At the DFT-r2SCAN level, gadolinium sulfofluoride in P4/nmm shows a 1D u<sub>rms</sub>(Gd) at 298 K of 0.071 Å, a 1D u<sub>rms</sub>(S) at 298 K of 0.076 Å and a 1D u<sub>rms</sub>(F) at 298 K of 0.090 Å.

At the r2SCAN+rVV10 level, AgInGeTe<sub>4</sub> in I-4 shows an rms vibrational amplitude of tellurium in the c direction at 298 K of 0.125 Å and an rms displacement of Te perpendicular to c at 298 K of 0.121 Å.